Computed values

Q: What does ωB97M-V/C-PCM//B3LYP-D4 give for aqueous-phase hydrolytic Si–F bond scission facilitated by HF in the Si(SiH3)3–F cluster representing a halogen-etched Si surface (3 further explicit waters, etchant at 1 mol/L, associative path) (remark: this method missed its lab check)?
A: The Gibbs energy of the product complex relative to the separated reactants (25 °C) is 46.5 kJ/mol.

Task: estimate the r²SCAN-D4/SMD//B3LYP-D4 result for HF-mediated In–P bond scission in the InP model cluster In(OH)2(H2O)-PH2 in water (3 further explicit waters, etchant at 1 mol/L, a path on which the metal first binds the new group) (remark: this method missed its lab check; includes the metal's uptake of water; the metal may hold too few waters).
Answer: Gibbs energy of the product complex relative to the separated reactants (25 °C) -4.9 kJ/mol

Task: estimate the ωB97M-V/C-PCM//B3LYP-D4 result for OH⁻-mediated Si–Ge bond scission in the SiGe model cluster Si(GeH3)(OH)2-GeH3 in water (6 further explicit waters, etchant at 1 mol/L, associative path) (remark: this method missed its lab check).
Answer: Gibbs energy of the product complex relative to the separated reactants (25 °C) -108.4 kJ/mol

Task: estimate the r²SCAN-D4/SMD//B3LYP-D4 result for the breaking of the Sn-O bond in a cluster model of SnO2, SnF3-OSn(OH)3, by HF with H3O⁺ participation in the aqueous phase (3 further explicit waters, etchant at 1 mol/L, its parts already together, a path on which the metal first binds the new group) (remark: this method missed its lab check; a structure keeps a stray imaginary mode; includes the metal's uptake of water; the metal may hold too few waters; forms with a further bridge, which can be much lower, were left out).
Answer: Gibbs energy of the product complex relative to the separated reactants (25 °C) -182.7 kJ/mol

Task: estimate the DLPNO-CCSD(T)/CBS//B3LYP-D4 plus ωB97M-V/SMD solvation result for Ga–P bond oxidation in Ga(OH)2(H2O)-PH2 (GaP cluster model) by aqueous H2O2 (1 further explicit water, etchant at 1 mol/L, multistep oxidation) (remark: this method missed its lab check; includes the metal's uptake of water; the metal may hold too few waters).
Answer: Gibbs energy of the product complex relative to the separated reactants (25 °C) -356.7 kJ/mol

Q: What does PBE0-D3(BJ)/SMD//B3LYP-D4 give for the aqueous cleavage of the Ge-O bond of Ge(OGeH3)(OH)2-OGeH3 (a cluster model of GeO2) by HF2⁻ (3 further explicit waters, etchant at 1 mol/L, associative path) (remark: this method missed its lab check)?
A: The Gibbs energy of the product complex relative to the separated reactants (25 °C) is 0.3 kJ/mol.

Task: estimate the LC-ωPBE-D3(BJ)/SMD//B3LYP-D4 result for Si-Si bond cleavage in Si(SiH3)2(OH)-SiH3 (a cluster model of silicon) by OH⁻ in aqueous solution (no further explicit waters, etchant at 1 mol/L, associative path) (remark: this method missed its lab check; with so few waters the separated reactants lie too high, so the etchant seems too reactive).
Answer: Gibbs energy of the product complex relative to the separated reactants (25 °C) -110.3 kJ/mol

Task: estimate the ωB97M-V/SMD//B3LYP-D4 result for OH⁻-mediated Sc–O bond scission in the Sc2O3 model cluster Sc(OH)2(H2O)-OSc(OH)2(H2O) in water (3 further explicit waters, etchant at 1 mol/L, hydrolysis) (remark: this method missed its lab check; includes the metal's uptake of water; the metal may hold too few waters; forms with a further bridge, which can be much lower, were left out).
Answer: Gibbs energy of the product complex relative to the separated reactants (25 °C) -68.4 kJ/mol